Computed values

Calculations on a surface O atom (bonded to H and Si, and to W of the adsorbate; donating an H bond to O; 0.3 Å below the adsorbate-free surface's top heavy atom) beside the adsorbed product of the step O-WF5* + Si2H6 → O-WHF4* + SiH2(SiH3)F (earlier: WF6 binds at O-H and loses F as HF) on low-cristobalite SiO$_{2}$ (101) facet terminated by single silanols at 4.9/nm² (areal coverage of 0.61 per square nanometer) with r2SCAN+rVV10 (remark: the product may have lower forms) yield a bond distance R(O–H) of 0.98 Å, a bond distance R(O–Si) of 1.66 Å, a d(O–W_ads) of 2.55 Å and a H···A contact length of the donated hydrogen bond (A = O) of 2.05 Å.

With r2SCAN+rVV10, we obtain for a surface O atom (bonded to H and Al, and to B of the adsorbate; donating 2 H bonds to O; 0.3 Å above the adsorbate-free surface's top heavy atom) beside intact adsorbed BMe3 on hydroxylated α-Al2O3(0001), with 15.3 bridging OH per nm² (coverage 0.73 per nm²) a bond distance R(O–H) of 0.98 Å, a bond distance R(O–Al) of 1.91 Å, a d(O–B_ads) of 1.70 Å and a minimum d(H···A) for hydrogen bonds donated to O of 1.97 Å.

With r2SCAN+rVV10, we obtain for an O atom (in ClHHfO; bonded to H and Hf, and to Hf of the surface) of the adsorbed product of the step (O)2HfCl2* + H2O → (O)2HfCl(OH)* + HCl (earlier: HfCl4 binds at O-H and loses Cl as HCl, then the grafted group loses Cl as HCl to another O-H) on surface-hydroxylated m-HfO$_{2}$(-111) (2.3 OH_t and 2.3 OH_br per nm²) (areal coverage of 0.76 per square nanometer) (remark: the product may have lower forms) a bond distance R(O–H) of 0.97 Å, a bond distance R(O–Hf) of 2.02 Å, a d(O–Hf_surf) of 2.31 Å and a vertical distance above the highest heavy atom of the adsorbate-free surface of 0.6 Å.